First-principles data

PET-OMat-S+D3(BJ) (machine-learned potential) run on Cd4STe2Se in Pmm2, #25 finished: shear modulus (Hill average) = 13.21 GPa, Young's modulus (Hill average) = 36.18 GPa, highest zone-centre vibration of the computed cell = 254.0 cm⁻¹, energy of mixing from Cd4SSe3 and Cd4STe3 in the Pmm2 structure = 9.525 meV/atom, Poisson's ratio (Hill average) = 0.369, longitudinal speed of sound in a polycrystal = 3.395 km/s
vdW-DF run on WN in P63/mmc, #194, neutral missing tungsten atom (site 2 of 2), supercell size: 32 atoms finished: density of states within about 0.4 eV of the Fermi level = 0.318 states/eV per atom
SevenNet-l3i5 (machine-learned potential) run on Ti3HfCN3 in R3m, neutral Ti-on-Hf antisite, 32-atom cell, from the pure elements finished: defect formation energy = 0.0 eV
PET-OMat-S (machine-learned potential) run on GaAlAsSb(11-20) slab in R3m, #160, 6.3-Å-thick slab finished: surface energy = 0.5 J/m²
GGA-PBE run on CoPd(11-20) slab in R-3m, #166, 8.0-Å-thick slab finished: net moment = 1.1 μB per atom
GGA-PBEsol run on Fe4Ni in Fmmm, (010) surface, 5.9 Å film finished: mean distance to the nearest neighbour = 2.403 Å, distance between the film's outermost nuclei = 3.953 Å, shortest distance between two atoms = 2.358 Å
PW91 run on CdSiAs2, slab cut parallel to the (11-20) plane, approximately 8 Å thick, indexed in the unit cell of the ordered structure finished: electron affinity = 4.5 eV
r²SCAN run on TiSn3O8 in C222, #21, neutral fluorine interstitial defect, supercell size: 36 atoms finished: net spin moment of the cell = 1 μB, largest spin moment on one atom = 0.658 μB